Simulation summary

Calculations on Nb2MoNi [Fm-3m] (on the lattice of Nb2MoRu) with HSE06 hybrid DFT yield a calculated band gap of 0.00 eV.

With rMS-RPBEl, we obtain for V$_{2}$Fe [No. 139] (with the lattice vectors of V$_{2}$Ru) (remark: doubtful) a calculated band gap of 0.00 eV.

With r²SCAN-L, we obtain for Nb$_{3}$W [No. 71] a calculated band gap of 0.00 eV.

Calculations on Al$_{3}$B$_{2}$P$_{3}$As$_{2}$ [No. 160] with M05 yield a calculated band gap of 2.05 eV.